First-principles data

InGaZnO4 quenched into the amorphous state at 270 K ps⁻¹, O atom (bonded to 2 Ga and 1 Zn; 3.72 Å from the defect) at an O vacancy (charge +2; the missing O was bonded to 1 Ga and 2 Zn; nearest metals Zn at 2.2 Å, Zn at 2.4 Å, Ga at 2.5 Å, Ga at 2.7 Å and Ga at 2.7 Å)
functional: r2SCAN meta-GGA
remark: such values missed their lab check; a learned potential made the glass; includes a lasting rearrangement of the glass
¹⁷O quadrupolar coupling constant C_Q: 4.50 MHz
EFG asymmetry parameter η: 0.52

Ba-doped m-ZrO2 (P21/c), 3.12 cat% Ba, with 1.56% compensating O vacancies, epitaxial constraint: polar phase (001), biaxial strain -1%, orientation of lowest energy for this phase, 1 SQS, Zr31BaO63
functional: r2SCAN+rVV10
density: 5.958 g cm⁻³
effective polar vibrational mode frequency: 351 cm-1

gas-phase formation of Nb(HCOO)F4 and HF from NbF5 and HCOOH by protonolysis
functional: PW6B95-D3(BJ)//ωB97X-D3(BJ)
remark: the same calculation in ωB97M-V missed its lab check on activation energies; the saddle lies below the separated products
Δ‡H at 298 K (singlet PES, referenced to separated reactants): -1.4 kJ/mol

carbon adatom layer on the silicon-terminated NiSi2(111) surface, slab cell with a surface area of 1.15 nm²
functional: rev-vdW-DF2
remark: the surface itself rearranges; lies above a mixture of thinner and denser layers in rev-vdW-DF2; may be far too high, as forms that rebuild the surface were set aside
work function Φ at 5.2 nm⁻²: 4.68 eV
mean Bader charge per adsorbate at 5.2 per nm²: -2.20 e

MeCpH adsorbed on bare Cu(111), coverage 1.14 per nm², intact
functional: rev-vdW-DF2
closest bonding distance of adsorbate C to surface Cu: 2.33 angstrom

the gas-phase dissociative ionization e⁻ + Si(OMe)3 → Si(OMe)2⁺ + OCH3 + 2 e⁻
functional: ωB97M-V//ωB97X-D3(BJ)
remark: not checked against measurements
thermochemical threshold at 0 K: 11.20 eV

free-standing ZrO2(111) (cubic P-43m parent phase, thickness of 5 cation layers), symmetry-restricted, without adsorbates
functional: LDA on r2SCAN+rVV10 geometries
remark: not checked against measurements
parent bulk phase energy with the monoclinic (P21/c) bulk set to zero: 65.1 meV per cation

(100) slab in vacuum with 6 cation layers cleaved from bulk θ-Al2O3 (space group C2/m), ε∥ = +2% (biaxial), both faces clean, (hkl) in the 11.8 × 2.9 × 5.6 Å setting
functional: HSE06 on r2SCAN+rVV10 geometries
remark: not checked against measurements; the k-mesh can miss a band edge
average bulk-based EA of the two surfaces: 1.35 eV

reaction cyclo[CH2CH2CH2CH2CH2]* → cyclo[CH2CH2CH2CH2CH]* + H* on N-terminated ε-TaN(10-11)
functional: harmonic transition-state theory on r2SCAN+rVV10//rev-vdW-DF2
remark: the same calculation in rev-vdW-DF2 missed its lab check on barriers
log10 of the rate constant of the forward reaction in s⁻¹ at 200 °C: 10.2
log10 of the rate constant of the forward reaction in s⁻¹ at 300 °C: 10.5
log10 of the rate constant of the forward reaction in s⁻¹ at 400 °C: 10.7
log10 of the reverse reaction rate per site in s⁻¹ at unit coverages and 300 °C: 0.7
log10 of the reactive sticking probability at 300 °C: 0.0

polar orthorhombic (Pca21) ZrO2 with Al on 6.25% of the cation sites and compensating vacancies on 1.56% of the O sites, clamped to the polar phase's (001) plane at +2% biaxial strain, in its own lowest orientation, one quasi-random Zr30Al2O63 cell
functional: HSE06 on r2SCAN+rVV10 geometries
remark: not checked against measurements; the polar phase is strongly distorted
film energy relative to the polar orthorhombic phase (Pca2_1) film: -11.8 meV per formula unit

clean W(110) surface, reaction Ta(NtBu)(NMe2)3 → C10H26N4Ta* + H* (by C-H scission; Ta(NtBu)(NMe2)3 = (tert-butylimido)tris(dimethylamido)tantalum) at a full inhibitor layer of (dimethylamino)trimethylsilane (bound by SiMe3(NMe2) → SiC5H14N* + ½ H2; 2.0 per nm²), supercell area 1.48 nm², p_gas = 10 Pa
functional: transition-state theory on r2SCAN+rVV10
remark: not checked against measurements; the inhibitors move aside, over an unknown barrier; with estimated vibrations
Arrhenius activation energy of the reaction from the adsorbed state at 250 °C: 1.13 eV
log₁₀ of the Arrhenius prefactor for the surface reaction starting from the adsorbed state, in s⁻¹, at 250 °C: 9.1
decadic logarithm of the rate coefficient in s⁻¹ for reaction out of the adsorbed state at 250 °C: -1.8
lg(k_rev/s⁻¹), T = 250 °C: 2.0
log10 of the reactive sticking coefficient at 250 °C: -15.6

zinc blende Ge0.5Si0.5, N atom occupying a Ge lattice site
functional: DD-RSH-CAM
r_min(N–Si), charge state q = +1: 2.04 angstrom
magnitude of the N displacement from its lattice site for defect charge +1: 0.01 angstrom
r_min(N–Si), charge state q = 0: 1.84 angstrom
magnitude of the N displacement from its lattice site for defect charge 0: 0.51 angstrom
r_min(N–Si), charge state q = -1: 1.80 angstrom
magnitude of the N displacement from its lattice site for defect charge -1: 0.71 angstrom

surface reaction Zn(C2H5)2_ads → Zn(C2H5)_ads + C2H5_ads on Rh(111) with a Cl precoverage of 6.0 × 10¹⁴ atoms/cm², slab cell with a surface area of 1.01 nm²
functional: harmonic transition-state theory on RPBE//rev-vdW-DF2
remark: any barrier to entering the layer is left out; may be too fast, as any rise to the separated fragments isn't counted
log₁₀ of the reaction probability per gas-surface collision at 300 °C, without blocking by the layer: -10.2

fluorinated monoclinic HfO2(-111) surface at a F coverage of 18.3 nm⁻², reaction Hf(acnac)* + 3 F* → Hf vacancy + HfF3(acnac)(g) (acnac = 4-iminopent-2-en-2-olate) at a top Hf atom (originally bonded to already come out onto the surface, 6.3 Å from its site, and has 6 F), reconstructed surface, 1.31 nm² cell
functional: HSE06-D3(BJ)//r2SCAN+rVV10
remark: not checked against measurements; the surface has many rebuilt forms, and lower ones may exist; the surface is metastable, as it has a lower form
desorption energy (E_des) of the etch product: 3.19 eV

polar orthorhombic (Pca21) Hf0.5Zr0.5O2 with Ni on 6.25% of the cation sites and compensating vacancies on 3.12% of the O sites, no applied stress, one quasirandom Hf15Zr15Ni2O62 supercell, single-domain homogeneous reversal, Pbcm-mediated, O crossing from one side of the cation planes to the other
functional: DFT-LDA
remark: not checked against measurements
polarisation switching barrier: 163.0 meV per formula unit
energy of the switched state referenced to the as-built state, dopants staying on the same sites: 25.7 meV per formula unit

an O vacancy near the interface of SiO2 on 4H-SiC(1-100), 1.2 Å into the amorphous SiO2 from interface 2, at a site bonded to 2 Si, Fermi level at the VBM of 4H-SiC, against O2 molecules
functional: HSE06 hybrid DFT
remark: one site in one model; the defect moves or rebonds away from this site; not checked against measurements
defect formation energy in charge state -1: 8.39 eV
defect formation energy in charge state -2: 10.78 eV